Calculated properties

Cs2CuMnCl6 (I4/mmm) by PBEsol+DMFT (remark: doubtful: differences from other cells or methods may come from unequal k-meshes, smearings or other settings) → largest lasting moment of a d shell in the paramagnet 4.147 μB, largest instantaneous moment of a d shell 4.221 μB
CaCu₂O₃ (Pmmn, orthorhombic), H_O defect (4-fold site), doped with 16.7% hydrogen by PBEsol+DMFT → largest lasting moment of a d shell in the paramagnet 0.639 μB, largest instantaneous moment of a d shell 0.930 μB